Calculated properties

| Compound | Space group | System | Method | Remark | Result |
|---|---|---|---|---|---|
| monoclinic La4SSeTe2 | P2/m | P substituting for Se (P_Se), 1 of 4 replaced | r²SCAN | - | lattice parameter along the a axis 7.581 Å; unit-cell edge length b 4.376 Å; lattice parameter c 7.774 Å; mean distance between the dopant and its 6 nearest neighbours 2.944 Å; change in average atomic volume -0.191 % |
| HfS2Se2Zr | - | Te substituting for S (Te_S) (next to 2 Hf and 1 Zr) in a sheet, 1 of 12 replaced | HSE06 | - | calculated maximum gap around the Fermi energy 1.480 eV; calculated energy gap between occupied and unoccupied states 1.480 eV |
| AuCoO2 | P63/mmc | neutral H interstitial, 32-atom cell, from the pure elements | LAK | doubtful: it includes the strain energy of another functional's geometry | E_form 1.5 eV |
| rhombohedral CsNbCl6 (caesium hexachloroniobate(V)) | R-3m | Sn substituting for Nb (Sn_Nb), 1 of 4 replaced | PET-OMat-S (machine-learned potential) | - | ΔE_sub 3.4 eV |
| orthorhombic Al6CrFe4 | Immm | - | PBEsol | - | average nearest-neighbor distance around Cr (CN = 8) 2.590 Å |
| triclinic Cu2HfSSe2 | P-1 | neutral Cu-on-Hf antisite defect (Cu_Hf), 24-atom simulation cell, with respect to the elemental phases | r²SCAN | - | E_form 4.9 eV |
| cubic PoY | Fm-3m | - | PET-MAD-S 1.6 (machine-learned potential) | - | largest normal-mode wavenumber at the simulation cell's Brillouin-zone center 139.4 cm^-1 |
| TiF | - | sheet | PBEsol | - | work function 4.1 eV |
| orthorhombic AlGaIr2O8 | Imm2 | - | r²SCAN | - | average volume per atom 10 Å3/atom |
| monoclinic Al8As12Ga3In | Cm | - | DD-r2SCANH | - | calculated band gap 2.2 eV |
| tetragonal MgSe (magnesium selenide) | P4_2/mnm | As substituting for Se (As_Se), 1 of 16 replaced | r²SCAN | - | ΔE_sub 2.9 eV |
| orthorhombic Sn7Y3(100) slab | Cmmm | 4.4 Å thick | r²SCAN | - | mean NN distance 3.001 Å; distance between the top and bottom atomic planes of the slab 2.725 Å; minimum nearest-neighbour distance 2.883 Å |
| rhombohedral arsenic(III) telluride | - | Si substituting for Te (Si_Te) (3-fold site), 1 of 21 replaced | HSE06 | doubtful: it includes the strain energy of another functional's geometry | ΔE_sub 1.1 eV |
| monoclinic Ca2CuGe2 | C2/m | - | PBEsol | - | lattice parameter along the a axis 10.47 Å; unit-cell edge length b 4.310 Å; lattice parameter c 10.44 Å; ρ 4.647 g cm⁻³; mean NN distance 2.706 Å; lattice parameter β (conventional cell) 118.7 degrees |
| monoclinic CoFeSb4(110) slab | P2/m | 8.4 Å thick | PBEsol | doubtful | surface formation energy 1.0 J m-2 |
| MgLaPd2Zn | I-4m2 | (100) surface, 8.0 Å film | r2SCAN+SOC | doubtful | D(E) averaged from about 0.2 eV below to about 0.2 eV above E_F 0.503 states/eV per atom |
| hexagonal B2Ga | P6/mmm | - | PBEsol | - | average volume per atom 9 Å3/atom |
| In3Ga3Al2N8 | C222 | - | HSE06 | - | lattice parameter along the a axis 9.271 Å; unit-cell edge length b 9.326 Å; lattice parameter c 4.633 Å |
| orthorhombic In2Pt5(110) slab | Cccm | 11.9 Å thick | PBEsol | - | D(E) averaged from about 0.2 eV below to about 0.2 eV above E_F 0.561 states/eV per atom |
| monoclinic Cd3MgTe4(010) slab | Cm | 4.6 Å thick | PET-MAD-S 1.6 (machine-learned potential) | - | surface formation energy 0.2 J m-2 |
| HfTi2O | - | (100) film, about 9 Å thick (on the ordered crystal's own axes) | PBEsol | - | lattice parameter along the a axis 2.988 Å; unit-cell edge length b 8.285 Å; mean NN distance 2.106 Å; out-of-plane distance between the outermost atoms 7.149 Å |
| rhombohedral Ru4Ti3W | R-3m | neutral Ru-on-Ti antisite defect (Ru_Ti) (site 2 of 2), 32-site supercell | PBEsol | - | D(E) averaged from about 0.4 eV below to about 0.4 eV above E_F 0.685 states/eV per atom |
| tetragonal As4Ge2Sn | P-42m | Ga substituting for Ge (Ga_Ge), 1 of 8 replaced | r²SCAN | - | lattice parameter along the a axis 5.524 Å; lattice parameter c 5.718 Å; mean distance between the dopant and its 4 nearest neighbours 2.494 Å; change in average atomic volume -0.309 % |
| orthorhombic As2GaIn(010) slab | Pmc2_1 | 21.6 Å thick | r2SCAN+D3(BJ) | - | EA 4.2 eV |